{"compound": "FeB-type MnB", "space_group": "Pnma", "system": "spins ferromagnetic", "method": "DFT (PBEsol)", "net magnetic moment [μB/atom]": 0.92, "experiment": "MnB (Pnma): saturation moment per atom = 0.96 μB (0 K)"}
{"compound": "Cr21Fe2C6", "space_group": "Fm-3m", "method": "DFT (PBE)", "net magnetic moment [μB/atom]": 0.00}
{"compound": "FeCoCuPb", "space_group": "F-43m", "method": "WC", "net magnetic moment [μB/atom]": 1.01}
{"compound": "YMnGa", "space_group": "P4/nmm", "method": "DFT-LDA", "net magnetic moment [μB/atom]": 0.82}